Computed values

VW₃ intermetallic in P4/mmm, tetragonal was studied in PBEsol, where its electronic DOS in a window of about ±0.2 eV centered on the Fermi energy equals 0.394 states/eV per atom, its average Fermi velocity equals 7.164 10⁵ m/s, its G_Hill equals 135.6 GPa, its E_VRH equals 352.9 GPa, its elastic stiffness c11 equals 464.3 GPa and its elastic stiffness c12 equals 222.2 GPa. Within r²SCAN, Hf2NbAl in P4/mmm (on the lattice of Hf2ZrAl) is found to have an electronic DOS in a window of about ±0.2 eV centered on the Fermi energy of 0.830 states/eV per atom, an average Fermi velocity of 3.491 10⁵ m/s, an unscreened plasma energy averaged over polarisation directions of 3.943 eV, a bare in-plane plasma frequency ω_p,ab of 3.684 eV, a bare c-axis plasma frequency ω_p,c of 4.415 eV and a product of resistivity and electron mean free path, averaged over directions of 13.08 10⁻¹⁶ Ω m². HfZrMo2 in Fm-3m was studied in LDA (remark: doubtful: the average over energy may be far from the value at the Fermi level itself, and can even change the other way), where its electronic DOS in a window of about ±0.2 eV centered on the Fermi energy equals 1.580 states/eV per atom. LaCu₂Al₃ intermetallic in P6/mmm, hexagonal was studied in HSE12s, where its electronic DOS in a window of about ±0.2 eV centered on the Fermi energy equals 0.266 states/eV per atom, its G_Hill equals 59.61 GPa, its E_VRH equals 146.2 GPa, its elastic stiffness c11 equals 154.9 GPa, its elastic stiffness c12 equals 54.18 GPa and its elastic stiffness c13 equals 54.86 GPa. Within optB88-vdW, YHfZr₂N (yttrium hafnium zirconium nitride) in P4/mmm, tetragonal (at the lattice parameters of ScHfZr₂N) is found to have an electronic DOS in a window of about ±0.2 eV centered on the Fermi energy of 0.948 states/eV per atom. Within PBEsol, LaAgSn in F-43m is found to have an electronic DOS in a window of about ±0.2 eV centered on the Fermi energy of 0.107 states/eV per atom, a G_Hill of 30.26 GPa, an E_VRH of 79.32 GPa, an elastic stiffness c11 of 118.9 GPa, an elastic stiffness c12 of 45.35 GPa and an elastic stiffness c44 of 26.55 GPa. Within HSE12s, HfNbV₄ intermetallic in F4̄3m, cubic is found to have an electronic DOS in a window of about ±0.2 eV centered on the Fermi energy of 1.586 states/eV per atom. Ir2TiAl4 in R-3m was studied in r²SCAN, where its electronic DOS in a window of about ±0.2 eV centered on the Fermi energy equals 0.308 states/eV per atom. TaMoW₆ intermetallic in P4/mmm, tetragonal was studied in LAK (remark: doubtful: the k-mesh, or the interpolation on it, may be too coarse), where its electronic DOS in a window of about ±0.2 eV centered on the Fermi energy equals 0.321 states/eV per atom. LaYGa₂Ge₂ (lanthanum yttrium gallium germanide) in P3̄m1, trigonal was studied in PBEsol (remark: doubtful: the cell's symmetry or starting geometry may have kept it from a lower structure), where its electronic DOS in a window of about ±0.2 eV centered on the Fermi energy equals 0.310 states/eV per atom, its unscreened plasma energy averaged over polarisation directions equals 3.388 eV, its bare in-plane plasma frequency ω_p,ab equals 3.637 eV, its bare c-axis plasma frequency ω_p,c equals 2.825 eV, its product of resistivity and electron mean free path, averaged over directions equals 26.93 10⁻¹⁶ Ω m² and its ρλ perpendicular to the c-axis equals 24.30 10⁻¹⁶ Ω m². HfPt₆Ga intermetallic in P4/mmm, tetragonal was studied in HSE06, where its electronic DOS in a window of about ±0.2 eV centered on the Fermi energy equals 0.408 states/eV per atom. Within AM05, LaO₂ (lanthanum oxide) in Fm3̄m, cubic is found to have an electronic DOS in a window of about ±0.2 eV centered on the Fermi energy of 1.893 states/eV per atom and an average Fermi velocity of 1.656 10⁵ m/s.